First-principles data

We ran r2SCAN on ZrNb2AlC2 [Cmcm] and found that its shear modulus is 127 GPa and its Young's modulus is 312 GPa.